Calculated properties

amorphous In2O3 with one added Mo atom (Fermi level at mid-gap) was studied in HSE06 on r2SCAN geometries (remark: not checked against measurements; a learned potential made the glass; the cell was lower at charge +5, which isn't counted), where its thermodynamically stable charge state equals 6 e. gaseous Et2S2 (name: diethyl disulfide) was studied in binary-encounter-Bethe (BEB) theory on Hartree-Fock orbitals with an ωB97M-V threshold (remark: not checked against measurements), where its total ionisation cross section σ_ion for 10 eV electrons equals 0.370 Å², its total ionisation cross section σ_ion for 12 eV electrons equals 1.20 Å², its total ionisation cross section σ_ion for 15 eV electrons equals 3.02 Å², its total ionisation cross section σ_ion for 20 eV electrons equals 7.08 Å², its total ionisation cross section σ_ion for 30 eV electrons equals 12.9 Å² and its total ionisation cross section σ_ion for 50 eV electrons equals 17.4 Å². The reaction O-[C6H15Si]* + Ru(EtCp)2 → O-Ru(EtCp)* + [C6H15Si]EtCp (Ru(EtCp)2 = bis(ethylcyclopentadienyl)ruthenium) at a full inhibitor layer of butyl(dimethylamino)dimethylsilane (bound by SiMe2(nBu)(NMe2) + H* → SiC6H15* + C2H7N; 2.1 per nm²), less one molecule per cell, on amorphous SiO2 with 4.1 OH/nm² (1.45 nm² cell) was studied in rev-vdW-DF2//r2SCAN+rVV10 (remark: not checked against measurements; one patch of a glass that a learned potential made; the slab has a lower form), where its reaction energy before product desorption, relative to the separated reactants equals 2.33 eV and its reaction energy to the fully separated products, referenced to the separated reactants equals 3.36 eV. Within PBE0-D3(BJ)//ωB97X-D3(BJ), MoClBr⁻ formation by electron attachment to gas-phase MoCl2Br with loss of a neutral chlorine atom (remark: not checked against measurements) is found to have a thermochemical onset at 0 K of 1.45 eV. SiI3N(C(CH3)(NCH(CH3)2))(CH(CH3)2) adsorbed on the (100) surface of CoSi terminated by both Co and Si was studied in rev-vdW-DF2 (remark: this method missed its lab check on binding energies; an adsorbate has partly split; a lower, chelated state may have been missed), where its Gibbs free energy change on adsorption (harmonic) at 200 °C and 10 Pa equals -1.03 eV, its Gibbs free energy change on adsorption (harmonic) at 300 °C and 10 Pa equals -0.73 eV and its Gibbs free energy change on adsorption (harmonic) at 400 °C and 10 Pa equals -0.43 eV. Within B2GP-PLYP-D3(BJ)//ωB97X-D3(BJ), gaseous NbO(OMe)3 (name: trimethoxooxoniobium) (remark: not checked against measurements) is found to have a vertical IP of 10.17 eV, an adiabatic ionization energy of 9.62 eV, an electron affinity (adiabatic) of -0.14 eV and a vertical photodetachment energy of the anion of 0.90 eV. the aqueous cleavage of the Si-C bond of Si(OH)F2-CH3 (a cluster model of a low-k organosilicate) by HF2⁻ (3 further explicit waters, etchant at 1 mol/L, associative path) was studied in DLPNO-CCSD(T)/CBS//B3LYP-D4 plus ωB97M-V/SMD solvation (remark: this method missed its lab check; the change with temperature is unreliable; B3LYP-D4 and ωB97M-V disagree, so the saddle may be misplaced), where its base-10 logarithm of the per-bond Eyring rate in s⁻¹ at 80 °C and an etchant concentration of 1 mol L⁻¹ equals -7.7. Within transition-state theory on r2SCAN+rVV10, the reaction O-H* + Hf(OtBu)4 → O-Hf(OtBu)3* + tBuOH (Hf(OtBu)4 = tetrakis(tert-butoxo)hafnium) at a full inhibitor layer of aniline (bound by aniline + OH* → C6H6N* + H2O; 4.2 per nm²), less one molecule per cell, on amorphous HfO2 with 6.7 OH per nm² (1.19 nm² cell, gas at 10 Pa) (remark: not checked against measurements; a surface atom is drawn up, over an unknown barrier; an unconfirmed saddle; crowded by its periodic images; one patch of a glass that a learned potential made; with estimated vibrations) is found to have a log10 of the site-normalised net rate (s⁻¹) at 150 °C, parallel reactions not considered of -11.4, a log10 of the site-normalised net rate (s⁻¹) at 250 °C, parallel reactions not considered of -10.3 and a log10 of the site-normalised net rate (s⁻¹) at 350 °C, parallel reactions not considered of -9.6. Within r2SCAN+rVV10//rev-vdW-DF2, Cl_ad on the Si-terminated surface of (210)-oriented TiSi (cell edges b < c < a) (remark: the same calculation in rev-vdW-DF2 missed its lab check) is found to have a ΔE_ads (negative for stable adsorption) of -3.76 eV and a formation energy relative to HCl(g) and H2(g) of -1.49 eV. A vanadium-on-carbon substitution in 4H-SiC (4H polytype, quasi-cubic (k) C site, charge +3, V relaxed off the site, like an interstitial beside a vacancy, no free-carrier scattering, 1e20 defects/cm³) was studied in PBEsol (partly with r2SCAN force constants) + T-matrix and Boltzmann transport (remark: the same calculation in r2SCAN missed its lab check on dopants that give free carriers; the defect's scattering is probably a little low; from a small supercell, whose images affect the defect strongly), where its mean phonon-defect scattering rate τ⁻¹ at a frequency of 2 THz equals 1.1 ns⁻¹, its mean phonon-defect scattering rate τ⁻¹ at a frequency of 3 THz equals 13 ns⁻¹, its mean phonon-defect scattering rate τ⁻¹ at a frequency of 4 THz equals 230 ns⁻¹, its mean phonon-defect scattering rate τ⁻¹ at a frequency of 6 THz equals 180 ns⁻¹, its mean phonon-defect scattering rate τ⁻¹ at a frequency of 8 THz equals 220 ns⁻¹ and its mean phonon-defect scattering rate τ⁻¹ at a frequency of 12 THz equals 230 ns⁻¹. Within transition-state theory with Eckart tunneling on PBE0-D3(BJ)//ωB97X-D3(BJ), the gas-phase ligand exchange MoOF4 + AlH3 → MoH(O)F3 + AlH2F (remark: not checked against measurements; in ωB97M-V at 300 °C it's limited by collisions, so only an upper bound; overstated, as the saddle lies below the reactants; the pair may be trapped as a complex) is found to have a log₁₀ of the second-order rate constant (cm³ molecule⁻¹ s⁻¹) in the infinite-pressure limit at 100 °C of -9.4, a log₁₀ of the second-order rate constant (cm³ molecule⁻¹ s⁻¹) in the infinite-pressure limit at 200 °C of -9.3, a log₁₀ of the second-order rate constant (cm³ molecule⁻¹ s⁻¹) in the infinite-pressure limit at 300 °C of -9.3 and a log₁₀ of the second-order rate constant (cm³ molecule⁻¹ s⁻¹) in the infinite-pressure limit at 400 °C of -9.2. Within r2SCAN+rVV10, the etch step *AlF3 + HCl(g) → *AlF3-Cl + H (on 1 O) (HCl splitting its H-Cl bond) on fluorinated α-Al2O3(0001), with 15.3 bridging F per nm² (1.37 nm² cell) is found to have an interatomic Al-Cl distance in the activated complex (bond made by the reaction) of 2.38 Å, a chlorine-hydrogen distance in the transition-state geometry, for the bond that breaks of 1.77 Å and a lower bound on the imaginary frequency of the first-order saddle point of 1302 cm^-1. Within ωB97X-D3(BJ), the gas-phase reaction Si(OCH3)3(CH2CH2CH3) + Si(OH)(CH3)(OSiH3)2 → Si(CH3)(OSiH3)2(OSi(OCH3)2(CH2CH2CH3)) + CH3OH (second reactant: a molecular model of a silanol beside a methyl; surface modeled: a low-k organosilicate) is found to have a reacting Si-O bond length in reactant 1 of 1.64 Å, a Mayer bond order of the reacting Si-O bond in the first reactant of 1.21, a Hirshfeld atomic charge on silicon in reactant 1 of 0.51 e, a length of the reacting H–O bond in the second reactant of 0.96 Å and a H-O Mayer BO (reacting bond, reactant 2) of 0.93. the aqueous cleavage of the Si-N bond of Si(NH2)3-NHSiH3 (a cluster model of silicon nitride) by water (helped by acetic acid) (3 further explicit waters, etchant at 1 mol/L, associative path) was studied in ωB97M-V/SMD//B3LYP-D4 (remark: this method missed its lab check; ωB97M-V's Si-N barriers are far below those from measured etch rates), where its gas-phase electronic energy component of the Gibbs free energy of activation at 25 °C equals 68.8 kJ mol⁻¹, its continuum solvation correction ΔΔG_solv to the free-energy barrier at 25 °C equals -109.4 kJ mol⁻¹, its ZPE correction to the activation free energy at 25 °C equals 12.6 kJ mol⁻¹, its ΔH‡_thermal (25 °C, excl. ZPE) equals -0.5 kJ mol⁻¹ and its −TΔ‡S (25 °C) equals 53.8 kJ mol⁻¹. Within HSE06-D3(BJ)//r2SCAN+rVV10, the reaction Cl* + PH3 → PH2* + HCl on Si(100)-(2×1), with one Cl on each dimer atom (1.18 nm² cell) (remark: not checked against measurements) is found to have a reaction energy to the fully separated products, referenced to the separated reactants of 0.34 eV. Within rev-vdW-DF2, the activated complex for nitrogen diffusion into the (110) face of molybdenum (1.8 N atoms/nm², between its most stable site up to 2.15 Å deep and that 2.15 to 4.3 Å deep) is found to have a h_N above the clean-surface top atomic plane of -2.63 Å, a d_min(N–Mo) of 1.95 Å and a Bader charge on N of -1.34 e. Within rev-vdW-DF2, a pseudomorphic Re film on Pd(110) (remark: the same calculation in r2SCAN+rVV10 missed its lab check on wetting) is found to have an incremental formation energy per atom of layer 1 vs. unstrained bulk metal (negative values indicate wetting) of 1.48 eV, a film growth energy per atom for monolayer 2, referenced to the relaxed bulk metal of -0.33 eV, a film growth energy per atom for monolayer 3, referenced to the relaxed bulk metal of -0.11 eV, an areal energy cost of depositing the first monolayer from the bulk metal (negative if favorable) of 2.19 J/m^2, a first-layer binding energy per atom with respect to isolated gas-phase atoms (positive if bound) of 6.60 eV and an energy change per atom on swapping the first monolayer with the substrate's outermost layer of -1.08 eV. Within ωB97M-V/C-PCM//B3LYP-D4, Si-H oxidation of Si(OH)F2-H by CH3COOOH(aq) (3 further explicit waters, etchant at 1 mol/L, multistep oxidation) (remark: this method missed its lab check; the change with temperature is unreliable; probably too high, as this functional overestimates saddles with a long O-O bond) is found to have a base-10 logarithm of the per-bond Eyring rate in s⁻¹ at 80 °C and an etchant concentration of 1 mol L⁻¹ of -1.7. the gas-phase dissociation phenol⁺ → Ph + OH⁺ was studied in ωB97M-V//ωB97X-D3(BJ) (remark: not checked against measurements), where its dissociation energy D_0 equals 9.44 eV. Aniline adsorbed on Si0.5Ge0.5(100), with OH on each dimer's Si and H on its Ge, on alternate sides of the row (1.22 nm² cell) was studied in HSE06-D3(BJ)//r2SCAN+rVV10 (remark: not checked against measurements; one random arrangement of the alloy), where its adsorption energy for molecular (undissociated) adsorption, negative if favourable equals -0.83 eV. Within rev-vdW-DF2 with spin-orbit coupling, a 3-layer stack of MoSe2 in AbA BcB AbA stacking (sites lettered from the bottom, anions in capitals) (remark: not checked against measurements) is found to have a wavefunction weight on layer 2 from the bottom at the conduction band edge Ec of 42 % and a wavefunction weight on layer 3 from the bottom at the conduction band edge Ec of 29 %. Within LAK on r2SCAN geometries, an O atom (bonded to 3 In; 3.32 Å from the defect) at an O vacancy (charge 0; the missing O was bonded to 2 In and 1 Ga; nearest metals Ga at 1.9 Å, In at 1.9 Å, In at 2.4 Å, Zn at 3.3 Å and Zn at 3.4 Å) in amorphous InGaZnO4 of low density (4.75 g/cm³) (remark: such values missed their lab check; a learned potential made the glass; the structure isn't a minimum in HSE06) is found to have an oxygen-17 quadrupolar coupling C_Q of 4.99 MHz. Within transition-state theory on r2SCAN+rVV10, the reaction Si-H + HF → Si-F + H2 of one molecule with one Si-H bond in amorphous silicon nitride with excess silicon and 13 at.% incorporated H (SiN:H, simulated as Si52N56H16) (at one 1.49 Å bond picked for a low transition state, with the attacked Si bonded to 1 H, 2 N and 1 Si, and the leaving H to 1 Si) (remark: not checked against measurements; the glass is a bond-switching model; no tunnelling or back reaction) is found to have a log10 prefactor (s⁻¹, incl. ZPE term, 900 °C) of 12.6. amorphous GeO2 with one added Mg atom (mean over cells' lowest sites) was studied in r2SCAN+rVV10 on r2SCAN geometries (remark: not checked against measurements; a learned potential made the glass; a charge between them is left out, as it didn't stay on the guest), where its (0/2+) defect level above the top of the valence band equals 2.29 eV. the gas-phase dissociative electron attachment e⁻ + Sc(NH2)3 → Sc(NH2)2 + NH2⁻ was studied in B2GP-PLYP-D3(BJ)//ωB97X-D3(BJ) (remark: not checked against measurements), where its thermochemical onset at 0 K equals 3.72 eV. The carbon interstitial (C_i) in cubic perovskite SrTiO3 was studied in DD-RSH-CAM (remark: the perfect host is probably unstable at 0 K; a lower state may be missing; this method missed its lab check), where its (2-/-) defect level above the top of the valence band equals 3.87 eV and its (2-/-) defect level below the bottom of the conduction band equals 0.39 eV. Within ωB97M-V//ωB97X-D3(BJ), GaCl(OH)⁻ formation by electron attachment to gas-phase GaCl2(OH) with loss of a neutral chlorine atom (remark: not checked against measurements) is found to have a thermochemical onset at 0 K of 1.46 eV. Within r2SCAN on HSE06 geometries, a zinc-on-indium substitution (Zn_In) in bixbyite In2O3 (charge 0, spin 1/2, on the In site with 6 O at a mean 2.19 Å, about C2 symmetry, nucleus: In with 6 O at 2.12 to 2.42 Å, 2.42 Å from the atom with the most spin, mean of 2 alike) (remark: a lower, rearranged state exists; the isotropic part lacks core polarization) is found to have an A_iso(¹¹⁵In) of -138 MHz and an anisotropic ¹¹⁵In hyperfine interaction constant b (A∥ = a + 2b) of 1.60 MHz. Mg and Ti co-doped wurtzite AlN (16.7% and 16.7% of cation sites, respectively) ((0001) film at -1% biaxial strain, one quasi-random Al32Mg8Ti8N48 cell) was studied in GGA-PBEsol (remark: not checked against measurements), where its clamped static relative permittivity perpendicular to the c axis equals 9.83 and its static relative permittivity εr along c at constant strain equals 12.12. the dissociative (e,2e) reaction of gas-phase OsOF4 leading to neutral OsF4 and the O⁺ ion was studied in r2SCAN-D4//ωB97X-D3(BJ) (remark: not checked against measurements; a ground state's spin is unsure), where its thermochemical onset at 0 K equals 18.82 eV. Within r²SCAN, N-for-O substitution in a monoclinic HfO2(010) stack with TiN(001) electrodes on both sides and 3.7 extra O per nm² (10.0 Å from the electrode's outer plane at interface 1, in the monoclinic HfO2, at a site bonded to 3 Hf, 9.4×10¹³ per cm²) (remark: one site in one model; not checked against measurements) is found to have a defect formation energy at the electrode Fermi level, referenced to N2 and O2 molecules of 4.09 eV. the transfer of a single fluorine atom from adsorbed Al(N(CH3)2)F2 to the aluminum-terminated Al3Ti(110) surface leaving adsorbed Al(N(CH3)2)F was studied in harmonic transition-state theory on rev-vdW-DF2 (remark: this method missed its lab check on barriers), where its log10(kf/s⁻¹) at 200 °C equals 6.7, its log10(kf/s⁻¹) at 300 °C equals 7.8, its log10(kf/s⁻¹) at 400 °C equals 8.6, its base-10 logarithm of the per-site reverse rate constant in s⁻¹ at 300 °C and unit coverages equals 11.7 and its log10 of the probability of reaction per surface impingement from the gas at 300 °C equals 0.0.